Calculated properties

BLYP run on Ni₂Si₄VZr (space group P4mm) (remark: doubtful: it includes the strain energy of another functional's geometry) finished: formation energy = -0.3 eV per atom
hybrid DFT (HSE06) run on Sr2Ti3O8 (space group C2/m) finished: formation energy = -3.3 eV per atom